LAK on r2SCAN geometries run on amorphous InGaZnO4 of low density (4.75 g/cm³), Ga atom (bonded to 5 O; 3.98 Å from the defect) at interstitial H (charge +1; as a hydroxyl; nearest metals Zn at 2.5 Å, In at 2.6 Å, Zn at 2.6 Å, In at 2.8 Å and In at 3.0 Å) (remark: such values missed their lab check; a learned potential made the glass) finished: ⁷¹Ga quadrupole coupling C_Q (eQV_zz/h) = 9.9 MHz
LAK on r2SCAN geometries run on a-Ga2O3, Ga atom (bonded to 5 O; 3.81 Å from the defect) at an O vacancy (charge +2; the missing O was bonded to 3 Ga; nearest metals Ga at 2.6 Å, Ga at 2.8 Å, Ga at 2.8 Å, Ga at 3.0 Å and Ga at 3.2 Å) (remark: such values missed their lab check; a learned potential made the glass; the sign means little, as η is near 1) finished: ⁷¹Ga quadrupole coupling C_Q (eQV_zz/h) = 11.5 MHz